DFT results

WZr2TiN4 in Pmm2 / DFT-PBEsol / Debye temperature derived from elastic moduli 638.2 K
ordered Cd0.75Zn0.25Se in P-4m2 / DFT (r2SCAN) / electron effective mass m* 0.10 m_e
Sr2RuBO6 in Fm-3m / SevenNet-0 (machine-learned potential) (remark: not the ground state; without LO-TO splitting) / highest-frequency Γ mode without LO–TO splitting 799 cm⁻¹
ordered Sr0.2Ca0.8O in C2/m, ε_biax = -1.6% in the (001) plane / HISS / calculated E_g (direct) 6.279 eV
Cd4STe3 in Pmm2 / r²SCAN+D3(BJ)-ATM / V/N 32 A^3/atom
AgSc2AsSe2 in I-4m2, +2% strain applied along the [100] axis / DFT (r2SCAN) (remark: without LO-TO splitting) / highest-frequency Γ mode without LO–TO splitting 271 cm⁻¹
ordered Mg0.25Hg0.75S0.5Se0.5 in R3m / HSEsol / electronic DOS in a window of about ±0.2 eV centered on the Fermi energy 0.253 states/eV per atom
In5GaAsPSb4 in Cm / BEEF-vdW (remark: without LO-TO splitting) / highest-frequency Γ mode without LO–TO splitting 273 cm⁻¹
ordered Cs3AuI1.5Br0.5 in C2 / DFT (r2SCAN) / V/N 54 A^3/atom
ordered PdNi2Zn2.5Cd0.5 in I4/mmm / hybrid DFT (HSE06) / calculated energy band gap 0.0 eV
Be2CdZnSe4 in R3m / hybrid DFT (HSE06) / calculated energy band gap 2.5 eV
NaAgCaSnS4 in I-4 / BLYP / electron effective mass m* 0.39 m_e